compound & symmetry & case & method & result \\
\hline
DyTiGe & - & film, in (001) orientation,, thickness ≈ 8 Å, Lu substituted for the outermost Dy & PBEsol+SOC & D(E) averaged from about 0.2 eV below to about 0.2 eV above EF 0.767 states/eV per atom \\
BeHg3Se2Te2 & Pmm2, orthorhombic & bromine-on-selenium substitution (next to 4 Hg), on 1 of 8 sublattice sites & DFT (r2SCAN) & substitution energy E_sub 0.14 eV \\
Cu8Zn4Al7Ga & Fmm2, orthorhombic & - & DFT (r2SCAN) & mean bond length at the Ga site for 10-fold coordination 2.704 Å \\
Ru4Cu3O12 & Im-3, cubic & - & hybrid DFT (HSE06) & D(E) averaged from about 0.4 eV below to about 0.4 eV above EF 0.248 states/eV per atom \\